{"formula": "SnGeBi4Te8", "sg": "P-1", "case": "2D slab, 1 layer thick", "xc": "HSE06@PBE", "electron affinity (EA) [eV]": 4.18}
{"formula": "tetragonal HfO2", "case": "(100)-oriented surface, d_slab = 5.3 Å", "measured": "bulk HfO2 (phase not stated): smallest direct gap 5.9 eV", "xc": "GGA-PBE", "computed smallest direct gap [eV]": 2.700}
{"formula": "ZrSSe", "sg": "P3m1", "case": "2D slab, 2-layer-thick film", "xc": "r²SCAN", "hole effective mass m_h* harmonically averaged over directions [m_0]": 0.239}
{"formula": "EuGe2-type CaSi2", "sg": "P-3m1", "case": "(11-20)-oriented surface, d_slab = 7.8 Å", "measured": "bulk CaSi2 (Cc type, tetragonal): band gap 0 eV (a metal, no gap)", "xc": "PBE+D4", "computed band gap [eV]": 0.00}
{"formula": "In2Al2P3As", "sg": "P1", "case": "neutral phosphorus-on-aluminum antisite defect (next to 2 As and 2 P), +0.5% biaxial epitaxial strain on (001) (ordered-phase indexing), 32-atom simulation cell", "xc": "GGA-PBEsol", "mean radial shift ⟨Δr⟩ of the defect's first neighbours (negative if inward) [Å]": 0.032, "largest displacement of a host atom [Å]": 0.099}
{"formula": "BaSbBr", "sg": "Fdd2", "case": "(010)-oriented surface, d_slab = 12.8 Å", "xc": "GGA-PBEsol", "ionization potential [eV]": 3.47}
{"formula": "HfNb5N6", "sg": "P-6m2", "xc": "GGA-PBEsol", "formation enthalpy [eV per atom]": -1.45}
{"formula": "LiB2C4", "sg": "Cmmm", "case": "nitrogen substitutional on boron, 1 in every 8 substituted", "xc": "MACE-MPA-0 (machine-learned potential)", "substitution energy E_sub [eV]": -1.21}
{"formula": "SbNbSe4", "case": "2D slab, in-plane strain ε_xx = ε_yy = +3%", "xc": "GGA-PBEsol", "vacuum work function [eV]": 5.49}
{"formula": "spinel CuCr2Se4", "case": "neutral nitrogen interstitial defect, 28-atom cell, chemical potentials of the pure elements", "xc": "DFT-LDA", "defect formation enthalpy ΔH_f [eV]": 1.61}
{"formula": "CuSnO2", "sg": "P4mm", "case": "2D slab, 2-layer-thick film", "xc": "DFT-LDA", "remark": "doubtful", "cleavage energy E_cl [J/m2]": 0.48}
{"formula": "BaS2", "sg": "C2/c", "xc": "GGA-PBE", "computed smallest direct gap [eV]": 1.581}
{"formula": "InAlNSb", "sg": "P3m1", "case": "(11-20)-oriented surface, d_slab = 5.8 Å", "xc": "CHGNet 0.3.0 (machine-learned potential)", "γ_surf [J/m2]": 0.22}
{"formula": "KC", "sg": "Immm", "xc": "GGA-PBEsol", "computed smallest direct gap [eV]": 3.216}
{"formula": "In2AlGa2As5", "sg": "P1", "xc": "GGA-PBEsol", "average distance between Al and its 4 nearest neighbours [Å]": 2.465}
{"formula": "Cs2TeBr3Cl3", "sg": "Fmm2", "xc": "PBE+D3(BJ)", "average electron effective mass [m_0]": 0.52}
{"formula": "W2MoReS8", "sg": "Pmm2", "case": "neutral interstitial molybdenum, 24-atom cell, chemical potentials of the pure elements", "xc": "r²SCAN", "remark": "doubtful: it includes the strain energy of another functional's geometry", "defect formation enthalpy ΔH_f [eV]": 2.16}
{"formula": "InAlO3", "sg": "R3c", "xc": "SevenNet-0 (machine-learned potential)", "cell volume per atom [Å³ per atom]": 10.6}
{"formula": "wurtzite ZnO", "sg": "P6_3mc", "case": "(10-10)-oriented surface, d_slab = 14.2 Å", "xc": "PBE+D3", "remark": "doubtful: it includes the strain energy of another functional's geometry", "γ_surf [J/m2]": 1.13}
{"formula": "FeCo3Ni3Ge", "sg": "P4mm", "case": "chromium substitutional on iron, 1 in every 4 substituted", "xc": "r²SCAN", "average DOS within approximately ±0.4 eV of the Fermi level [states/eV per atom]": 0.755, "spin polarization around the Fermi energy [%]": -39.13, "cell spin magnetic moment [μB]": 32.54, "highest spin moment of any atom [μB]": 2.982}
{"formula": "HfZr3O8", "sg": "Amm2", "case": "Nb substituting for Zr (site 2 of 2), 1 in 6", "xc": "rVV10", "remark": "doubtful: it includes the strain energy of another functional's geometry", "substitution energy E_sub [eV]": 3.23}
{"formula": "BaHfS3", "sg": "P3m1", "case": "(11-20)-oriented surface, d_slab = 6.7 Å", "xc": "GGA-PBE", "electron affinity (EA) [eV]": 3.35}
{"formula": "BiSbSe2Te", "sg": "R3m", "xc": "r2SCAN+D3(BJ)", "average electron effective mass [m_0]": 0.15}
{"formula": "Li2GaPTe", "sg": "P4/mmm", "case": "germanium substitutional on phosphorus, 1 in every 5 substituted", "xc": "GGA-PBE", "remark": "doubtful", "average DOS within approximately ±0.4 eV of the Fermi level [states/eV per atom]": 0.255}